Simulation summary

monoclinic ordered Sn0.5Ge0.5Te [Pm], antimony atom occupying a tellurium lattice site; a hydrogen-like model (on r²SCAN+rVV10's band mass) (remark: a hydrogen-like estimate); acceptor level above the VBM: 0.00 eV; deepest defect level measured from the nearest band edge: 0.00 eV
tetragonal HgBeTe2 (mercury beryllium telluride) [I-42d], arsenic atom occupying a tellurium lattice site; a hydrogen-like model (on r²SCAN+rVV10's band mass) (remark: a hydrogen-like estimate); acceptor level above the VBM: 0.02 eV; deepest defect level measured from the nearest band edge: 0.02 eV
tetragonal ordered PbZr0.5Ti0.5O3 [I4mm], potassium atom occupying a lead lattice site; a hydrogen-like model (on r²SCAN's band mass) (remark: a hydrogen-like estimate); acceptor level above the VBM: 0.00 eV; deepest defect level measured from the nearest band edge: 0.00 eV
orthorhombic Al4SnO7 (aluminum tin oxide) [Pmn21], lithium atom occupying a tin lattice site; r²SCAN, against HSE06's band edges; acceptor level above the VBM: 0.83 eV; deepest defect level measured from the nearest band edge: 0.83 eV
orthorhombic Al2SnO5 (aluminum tin oxide) [Cmcm], fluorine interstitial defect; r²SCAN, against HSE06's band edges; acceptor level above the VBM: 1.84 eV; deepest defect level measured from the nearest band edge: 1.84 eV
wolframite-type ScTaO4 [P2/c], zirconium atom occupying a tantalum lattice site; r²SCAN, against HSE06's band edges; acceptor level above the VBM: 1.00 eV; deepest defect level measured from the nearest band edge: 1.00 eV; defect luminescence band maximum: 3.64 eV; classical capture barrier: 2.85 eV
rhombohedral Sc3RhO6 (scandium rhodium oxide) [R-3], magnesium atom occupying a scandium lattice site; r²SCAN, against HSE06's band edges; acceptor level above the VBM: 0.80 eV; deepest defect level measured from the nearest band edge: 0.80 eV
orthorhombic Bi2TeO6 [Cmce], germanium atom occupying a tellurium lattice site; r²SCAN, against HSE06's band edges; acceptor level above the VBM: 0.89 eV; deepest defect level measured from the nearest band edge: 0.89 eV
cubic ZnBe3Se4 (zinc beryllium selenide) [P-43m], silver atom occupying a zinc lattice site; r²SCAN, against HSE06's band edges; acceptor level above the VBM: 1.10 eV; deepest defect level measured from the nearest band edge: 1.10 eV
rhombohedral ordered Mg0.5Hg0.5Se0.5S0.5 [R3m], copper atom occupying a magnesium lattice site; r²SCAN+rVV10, against HSE06's band edges; acceptor level above the VBM: 0.57 eV; deepest defect level measured from the nearest band edge: 0.57 eV
CdZnSi2As4 [I-4], Na on Zn's site; a hydrogen-like model (on r²SCAN's band mass) (remark: a hydrogen-like estimate); acceptor level above the VBM: 0.03 eV; deepest defect level measured from the nearest band edge: 0.03 eV
Mg5ZnN4 [Pmmn], interstitial F; r²SCAN, against HSE06's band edges; acceptor level above the VBM: 0.65 eV; deepest defect level measured from the nearest band edge: 0.65 eV